DFT results

## zincblende GaP (F-43m), (110) surface, 9.6 Å film
DFT (PBE) results
calculated Eg^dir: 1.678 eV
observed: bulk GaP (zincblende, F-43m): smallest direct gap = 2.8 eV (Γ15v to Γ1c)